Calculated properties

Ti5Si3 (#193), In diffusion via vacancies, on Ti's site, paired with a vacancy of Ti by optB86b-vdW on r²SCAN geometries (remark: not checked against measurements; an upper bound; activation energies built on it missed their lab check) -> migration barrier (along [001]) 2.63 eV, upper bound on the migration barrier (in all three dimensions) 3.63 eV, top of the highest hop in which the guest moves (above the lowest guest-vacancy pair) 0.96 eV
Si2N2O (Cmc21), Au migration by the interstitial mechanism, path: the lowest for long-range travel along one line, charge +1 by HSE06 (remark: not checked against measurements) -> migration barrier 0.54 eV, migration volume (positive if pressure raises the barrier) 5.2 Å³, slope of the migration barrier with tensile biaxial strain in the (001) plane -102 meV/%, slope of the migration barrier with tensile strain under uniaxial stress along [100] -5 meV/%
TiSi2 (Fddd), Cr migration by the interstitial mechanism, axes a < b < c by r²SCAN (remark: not checked against measurements; a lower path may be missing) -> migration barrier (along [1-10]) 0.55 eV, migration barrier (in all three dimensions) 0.58 eV, solution energy at the highest saddle (against bulk Cr) 3.54 eV
Mo3Al (#223), In diffusion via vacancies, on Mo's site, paired with a vacancy of Mo by PBEsol on r²SCAN geometries (remark: not checked against measurements; an upper bound; activation energies built on it missed their lab check) -> migration barrier (along [010]) 4.10 eV, upper bound on the migration barrier (in all three dimensions) 4.45 eV, top of the highest hop in which the guest moves (above the lowest guest-vacancy pair) 2.66 eV
NiSi2 (#225), interstitial Nb diffusion by optB86b-vdW on r²SCAN geometries (remark: not checked against measurements; a lower path may be missing) -> migration barrier (in all three dimensions) 5.00 eV, solution energy at the highest saddle (against bulk Nb) 4.98 eV
ZrN (#225), interstitial In diffusion by optB86b-vdW on r²SCAN geometries (remark: not checked against measurements) -> migration barrier (in all three dimensions) 2.70 eV, solution energy at the highest saddle (against bulk In) 14.82 eV, energy of the true interstitial above the lowest form, where it takes a host atom's site 2.12 eV, migration barrier as a true interstitial, never resting on a host atom's site 0.58 eV
OsAl (#221), Ta diffusion via vacancies, starting from Ta on Os's site and a vacancy of Os, whose lowest pair has Ta moved to Al's site by r²SCAN (remark: not checked against measurements; an upper bound; activation energies built on it missed their lab check) -> migration barrier (in all three dimensions) 3.60 eV, top of the highest hop in which the guest moves (above the lowest guest-vacancy pair) 2.47 eV
Al (#225), Ir diffusion via vacancies, on Al's site, paired with a vacancy of Al by RPBE on r²SCAN geometries (remark: not checked against measurements) -> migration barrier (in all three dimensions) 1.44 eV, top of the highest hop in which the guest moves (above the lowest guest-vacancy pair) 1.44 eV, solute-vacancy binding energy (positive if they attract) 0.03 eV
quartz-type GeO2, interstitial Cl diffusion, path: the lowest for long-range travel along one line, charge +1 by r²SCAN (remark: not checked against measurements) -> migration barrier 0.98 eV, migration volume (positive if pressure raises the barrier) 10.5 Å³, slope of the migration barrier with tensile biaxial strain in the (001) plane -47 meV/%, slope of the migration barrier with tensile strain under uniaxial stress along [100] (minimum over orientations) -54 meV/%, slope of the migration barrier with tensile strain under uniaxial stress along [100] (maximum over orientations) 10 meV/%
IrAl (Pm-3m), Li migration by the vacancy mechanism, on Ir's site, paired with a vacancy of Ir by optB86b-vdW on r²SCAN geometries (remark: not checked against measurements; an upper bound; activation energies built on it missed their lab check) -> migration barrier (in all three dimensions) 4.40 eV, top of the highest hop in which the guest moves (above the lowest guest-vacancy pair) 1.69 eV
diffusion of the pair of substitutional B and a vacancy on Si sites along the coincidence interface of C54 TiSi2(001) with Si-terminated 3C-SiC(111), matched at 3:7 surface cells, rotated by 10.7°, SiC strained by 1.6% and 1%, with a the shortest axis and c the longest by RPBE (remark: the same calculation in r2SCAN missed its lab check; an idealized interface) -> migration barrier (along [110]) 1.72 eV, migration barrier (in the plane, perpendicular to [110]) 1.72 eV, migration barrier in the easiest direction minus the bulk's 0.85 eV, migration barrier in the easiest direction minus the bulk's, plus the segregation energy -1.81 eV
Ti2AlN (#194), interstitial Mg diffusion by RPBE on r²SCAN geometries (remark: not checked against measurements; a structure wasn't relaxed in its final electronic state) -> migration barrier (within the (001) plane) 0.36 eV, upper bound on the migration barrier (in all three dimensions) 7.10 eV, solution energy at the highest saddle (against bulk Mg) 3.52 eV
diffusion of the Al vacancy in bulk θ-CuAl2 by PBEsol (remark: the same calculation in r2SCAN missed its lab check) -> migration barrier 0.52 eV
CoSi2 (#225), Bi diffusion via vacancies, on Si's site, paired with a vacancy of Si by r²SCAN (remark: not checked against measurements; activation energies built on it missed their lab check) -> migration barrier (in all three dimensions) 1.97 eV, top of the highest hop in which the guest moves (above the lowest guest-vacancy pair) 1.97 eV
Re (#194), K diffusion via vacancies, on Re's site, paired with a vacancy of Re by optB86b-vdW on r²SCAN geometries (remark: not checked against measurements) -> migration barrier (in all three dimensions) 2.35 eV, top of the highest hop in which the guest moves (above the lowest guest-vacancy pair) 2.35 eV
WSi2 (#139), Si_W–V_W defect complex by RPBE (remark: the same calculation in r2SCAN missed its lab check on diffusion in compounds; a lower path may exist) -> migration barrier (in the basal plane) 4.38 eV, migration barrier counted from the lowest metastable state on its path (in the basal plane) 4.26 eV, migration barrier (along c) 6.28 eV
diffusion of the pair of substitutional Cu and a vacancy on Ta sites along the (10-13) twin boundary in WC-type TaN by PBEsol (remark: not checked against measurements) -> migration barrier (along [1-210]) 2.36 eV, migration barrier (along [30-3-2]) 5.68 eV
Pd2Si (#189), Ru diffusion via vacancies, on Pd's site, paired with a vacancy of Pd by optB86b-vdW on r²SCAN geometries (remark: not checked against measurements; activation energies built on it missed their lab check) -> migration barrier (along [001]) 1.45 eV, upper bound on the migration barrier (in all three dimensions) 1.77 eV, top of the highest hop in which the guest moves (above the lowest guest-vacancy pair) 1.45 eV
Ni2Al3 (#164), Ti diffusion via vacancies, on Al's site, paired with a vacancy of Al by r²SCAN (remark: not checked against measurements; an upper bound; activation energies built on it missed their lab check) -> migration barrier (within the (001) plane) 0.89 eV, upper bound on the migration barrier (in all three dimensions) 1.18 eV, top of the highest hop in which the guest moves (above the lowest guest-vacancy pair) 0.67 eV
zinc-blende GaP (F-43m), Ge migration by the interstitial mechanism, path: the lowest for long-range travel, charge +2 by r²SCAN (remark: not checked against measurements) -> migration barrier 1.28 eV
Ni2Si (#62), interstitial Cu diffusion, axes b < a < c by optB86b-vdW on r²SCAN geometries (remark: not checked against measurements) -> migration barrier (along [010]) 0.39 eV, migration barrier (in all three dimensions) 0.55 eV, solution energy at the highest saddle (against bulk Cu) 3.92 eV
NbC (Fm-3m), Ir migration by the vacancy mechanism, on Nb's site, paired with a vacancy of Nb by PBEsol on r²SCAN geometries (remark: not checked against measurements; the ideal crystal is unstable in this method; activation energies built on it missed their lab check) -> migration barrier (in all three dimensions) 4.27 eV, top of the highest hop in which the guest moves (above the lowest guest-vacancy pair) 2.40 eV
diffusion of the substitutional Zn–V_Ru complex along the [1-10]-axis Σ3 (111) symmetric tilt grain boundary of RuAl (CsCl type) by RPBE (remark: not checked against measurements) -> migration barrier (along [1-10]) 2.47 eV, migration barrier (along [11-2]) 2.47 eV, migration barrier in the easiest direction minus the bulk's 0.30 eV, migration barrier in the easiest direction minus the bulk's, plus the segregation energy -0.69 eV
HfC (#225), Re diffusion via vacancies, on Hf's site, paired with a vacancy of Hf by r²SCAN (remark: not checked against measurements; a lower path may be missing; activation energies built on it missed their lab check) -> migration barrier (in all three dimensions) 5.50 eV, top of the highest hop in which the guest moves (above the lowest guest-vacancy pair) 5.50 eV
zinc-blende ZnS (#216), V_{Zn}-mediated Mg_{Zn} diffusion, path: the lowest for long-range travel, charge -2 by r²SCAN (remark: not checked against measurements) -> migration barrier 1.32 eV
ZrC (#225), Hf diffusion via vacancies, on Zr's site, paired with a vacancy of Zr by r²SCAN (remark: not checked against measurements; a lower resting form isn't counted; a lower path may be missing; activation energies built on it missed their lab check) -> migration barrier (in all three dimensions) 5.11 eV, top of the highest hop in which the guest moves (above the lowest guest-vacancy pair) 5.11 eV
IrSi (#62), W diffusion via vacancies, on Ir's site, paired with a vacancy of Ir, axes b < a < c by PBEsol on r²SCAN geometries (remark: not checked against measurements; a lower path may be missing; activation energies built on it missed their lab check) -> migration barrier (along [010]) 3.36 eV, upper bound on the migration barrier (within the (100) plane) 3.36 eV, upper bound on the migration barrier (in all three dimensions) 3.51 eV, top of the highest hop in which the guest moves (above the lowest guest-vacancy pair) 3.36 eV
BN (#216), interstitial Au diffusion, path: the lowest for long-range travel, charge +1 by PBEsol (remark: not checked against measurements) -> migration barrier 3.67 eV, migration volume (positive if pressure raises the barrier) 2.6 Å³, slope of the migration barrier with tensile biaxial strain in the (001) plane (minimum over orientations) -119 meV/%, slope of the migration barrier with tensile biaxial strain in the (001) plane (maximum over orientations) -64 meV/%, slope of the migration barrier with tensile strain under uniaxial stress along [110] (minimum over orientations) -291 meV/%, slope of the migration barrier with tensile strain under uniaxial stress along [110] (maximum over orientations) 226 meV/%
TiN (Fm-3m), Re migration by the interstitial mechanism by PBEsol on r²SCAN geometries (remark: not checked against measurements) -> migration barrier (in all three dimensions) 1.35 eV, solution energy at the highest saddle (against bulk Re) 12.43 eV
Ti2N (P42/mnm), Y migration by the vacancy mechanism, on Ti's site, paired with a vacancy of Ti by optB86b-vdW on r²SCAN geometries (remark: not checked against measurements; activation energies built on it missed their lab check) -> migration barrier (along [001]) 2.33 eV, upper bound on the migration barrier (in all three dimensions) 2.45 eV, top of the highest hop in which the guest moves (above the lowest guest-vacancy pair) 0.94 eV
RuSi (#221), Ag diffusion via vacancies, on Si's site, paired with a vacancy of Si by optB86b-vdW on r²SCAN geometries (remark: not checked against measurements; activation energies built on it missed their lab check) -> migration barrier (in all three dimensions) 2.20 eV, top of the highest hop in which the guest moves (above the lowest guest-vacancy pair) 2.20 eV